DFT results

Within DFT (r2SCAN), rhombohedral Au₂Cu₃ (R3̄m, #166) is found to have a formation enthalpy of 0.05 eV atom⁻¹.
NaYbSe2 (P63/mmc) was studied in PET-OMat-S (machine-learned potential), where its formation enthalpy equals -1.68 eV atom⁻¹.
tetragonal CaPb₂S₃ (I4/mmm, #139) was studied in PET-OMAD-S (machine-learned potential), where its formation enthalpy equals -1.10 eV atom⁻¹.
tetragonal CoMn₃ (P4/nmm, #129) was studied in DFT (LDA), where its formation enthalpy equals -0.01 eV atom⁻¹.